Computed values

Task: estimate the HSE06 result for N on O's site next to interstitial Li in monoclinic HfO2 [P21/c] (charge +1, spin 1/2, on the O site with 3 Hf at a mean 2.08 Å, about C1 symmetry, nucleus: O with 3 Hf at 2.03 to 2.16 Å, 2.86 Å from the atom with the most spin) (remark: this charge is never the stable one).
Answer: ¹⁷O HFC principal value A$_{ii}$ (lowest in magnitude) -3.98 MHz, ¹⁷O HFC principal value A$_{ii}$ (second largest in magnitude) -4.23 MHz, ¹⁷O A-tensor eigenvalue of largest magnitude -15.8 MHz and core-polarization contribution to the ¹⁷O isotropic hyperfine coupling constant 3.05 MHz

Q: What does DD-r2SCAN give for a cobalt substitutional on titanium in anatase titanium(IV) oxide [I4$_1$/amd, No. 141] (net spin moment: 2 μB for charge +1, 1 μB for charge 0) (remark: the same atoms are lower as another defect; the host itself traps this carrier about as well)?
A: The (+/0) charge transition level above the VBM is 1.06 eV and the (+/0) charge transition level below the CBM is 2.91 eV.